Calculated properties

1T-SnSe2 [P-3m1], carriers: holes
functional: a model fitted to full electron-phonon transport (PBEsol, on bands fitted to HSE06's, with spin-orbit coupling)
peak power factor with holes: 15 μW/(cm K²)

half-Heusler LiInSi, carriers: holes
functional: a model fitted to full electron-phonon transport (PBEsol, on bands fitted to HSE06's, with spin-orbit coupling)
peak power factor with holes: 46 μW/(cm K²)

Li4In3AlGe4 [P-43m], carriers: holes
functional: a model fitted to full electron-phonon transport (PBEsol, on bands fitted to HSE06's, with spin-orbit coupling)
peak power factor with holes: 58 μW/(cm K²)